Simulation summary

monoclinic CrNi₃Pt₄ (C2/m), Li_Ni (next to 4 Ni and 8 Pt), substitution level 1/12 by optPBE-vdW => near-Fermi-level density of states (DOS, window half-width ≈ 0.4 eV) 1.372 states/eV per atom, spin polarisation in the vicinity of the Fermi level 8.64 %, total spin magnetic moment of the cell 14.36 μ_B, largest on-site spin moment 2.382 μ_B
Ni5Sn3 (Cmmm) by DFT-PBEsol => near-Fermi-level density of states (DOS, window half-width ≈ 0.4 eV) 0.551 states/eV per atom
monoclinic SbSc₆Se₅ (C2/m), Te_Se (site 1 of 3), substitution level 1/20 by DFT-r2SCAN => near-Fermi-level density of states (DOS, window half-width ≈ 0.4 eV) 0.585 states/eV per atom
Cu5SnAs (P4/mmm), P substituting for As, 1 in 4 by DFT-r2SCAN => near-Fermi-level density of states (DOS, window half-width ≈ 0.4 eV) 0.258 states/eV per atom
trigonal AlAs₃In₂ (P3̄m1), Oᵢ×, calculated in a cell of 24 atoms by mBEEF => near-Fermi-level density of states (DOS, window half-width ≈ 0.4 eV) 0.348 states/eV per atom
B19 PtV by r2SCAN+D3(BJ) => near-Fermi-level density of states (DOS, window half-width ≈ 0.4 eV) 0.956 states/eV per atom
delta′-dititanium nitride by vdW-DF2 => near-Fermi-level density of states (DOS, window half-width ≈ 0.4 eV) 0.542 states/eV per atom
monoclinic OSc₃Sn (C2/m), Ti_Sn, substitution level 1/6 by DFT-r2SCAN => near-Fermi-level density of states (DOS, window half-width ≈ 0.4 eV) 0.773 states/eV per atom
cubic AuBiSr (F4̄3m), V_Au×, calculated in a cell of 24 atoms by DFT-HSE06 => near-Fermi-level density of states (DOS, window half-width ≈ 0.4 eV) 0.158 states/eV per atom
Heusler AlCo₂Ta, Ca_Ta, substitution level 1/8 by DFT-PBEsol => near-Fermi-level density of states (DOS, window half-width ≈ 0.4 eV) 0.558 states/eV per atom, spin polarisation in the vicinity of the Fermi level 13.27 %, total spin magnetic moment of the cell 12.58 μ_B, largest on-site spin moment 0.883 μ_B
MgTiTa (P4/nmm), W substituting for Ta, 1 in 8 by DFT-r2SCAN => near-Fermi-level density of states (DOS, window half-width ≈ 0.4 eV) 0.878 states/eV per atom
Sr2PdIn2Sn4 (I4/mmm), neutral In-on-Sn antisite, 36-atom cell by BEEF-vdW => near-Fermi-level density of states (DOS, window half-width ≈ 0.4 eV) 0.480 states/eV per atom
anticotunnite dimagnesium silicide, Cd_Mg (13-fold site), substitution level 1/32 by AM05 => near-Fermi-level density of states (DOS, window half-width ≈ 0.4 eV) 0.241 states/eV per atom
tetragonal GeHf₂Nb (P4/mmm), Hf_Ge×, calculated in a cell of 32 atoms by DFT-PBEsol => near-Fermi-level density of states (DOS, window half-width ≈ 0.4 eV) 0.780 states/eV per atom
cubic InPd₃ (Pm3̄m), Ag_In, substitution level 1/8 by DFT-r2SCAN => near-Fermi-level density of states (DOS, window half-width ≈ 0.4 eV) 0.755 states/eV per atom
NiV2Se6 (C2/m) by r2SCAN+SOC => near-Fermi-level density of states (DOS, window half-width ≈ 0.4 eV) 0.305 states/eV per atom
Sr2CuO3 (Immm), Sc substituting for Cu, 1 in 5 by DFT-PBEsol (remark: doubtful: the average over energy may be far from the value at the Fermi level itself, and can even change the other way) => near-Fermi-level density of states (DOS, window half-width ≈ 0.4 eV) 0.211 states/eV per atom
PtIn5 (P21/m), (100) surface, 8.3 Å film by r2SCAN+SOC => near-Fermi-level density of states (DOS, window half-width ≈ 0.4 eV) 0.458 states/eV per atom
tetragonal AlGe₃La₂Rh₄ (P4̄m2), V_Rh× (site 3 of 3), calculated in a cell of 30 atoms by DFT-HSE06 => near-Fermi-level density of states (DOS, window half-width ≈ 0.4 eV) 0.455 states/eV per atom
trigonal Ag₅Co₄Cu₃ (P3m1), Au_Ag (site 5 of 5), x_Au = 20% by DFT-PBEsol => near-Fermi-level density of states (DOS, window half-width ≈ 0.4 eV) 0.716 states/eV per atom, spin polarisation in the vicinity of the Fermi level -55.41 %, total spin magnetic moment of the cell 6.737 μ_B, largest on-site spin moment 1.787 μ_B
rock-salt NbC (Fm-3m) by DFT (LDA) => near-Fermi-level density of states (DOS, window half-width ≈ 0.4 eV) 0.378 states/eV per atom
trigonal Au₂Ca₂PSb (P3m1), V_Ca× (site 1 of 2), calculated in a cell of 24 atoms by optB88-vdW (remark: doubtful) => near-Fermi-level density of states (DOS, window half-width ≈ 0.4 eV) 0.271 states/eV per atom
CaNb23Au8 (I-4m2) by r2SCAN+SOC => near-Fermi-level density of states (DOS, window half-width ≈ 0.4 eV) 1.040 states/eV per atom
Sc8As4SbPSe2 (C2/m) by v2-sregTM => near-Fermi-level density of states (DOS, window half-width ≈ 0.4 eV) 0.305 states/eV per atom